## Si4CGe3 (R3m)
WC results
DOS near E_F (about ±0.4 eV): 0.078 states/eV per atom

## HfSiTe (P4/nmm), Se substituting for Te, 1 in 8
rev-vdW-DF2 results
DOS near E_F (about ±0.4 eV): 0.219 states/eV per atom

## cubic TiH2, Hf at the Ti position (Hf_{Ti}), 1 in every 16 substituted
DFT-PBEsol results
DOS near E_F (about ±0.4 eV): 0.453 states/eV per atom

## Ta4HfC5 (#166), N at the C position (N_{C}) (site 1 of 3), doped with 5% nitrogen
DFT-PBEsol results
DOS near E_F (about ±0.4 eV): 0.272 states/eV per atom

## TaZrB4 (#191)
WC results
DOS near E_F (about ±0.4 eV): 0.229 states/eV per atom

## Ni4GeSi3 (R3), Fe substituting for Ni (next to 1 Ge, 6 Ni and 6 Si), 12.5% Fe
DFT-r2SCAN results
DOS near E_F (about ±0.4 eV): 0.328 states/eV per atom

## AgLi2P (#194)
DFT-r2SCAN results
DOS near E_F (about ±0.4 eV): 0.053 states/eV per atom

## Nb2TaC3 (#10), neutral C-site vacancy (V_{C}) (site 2 of 4), supercell of 24 atoms
DFT-PBEsol results
DOS near E_F (about ±0.4 eV): 0.350 states/eV per atom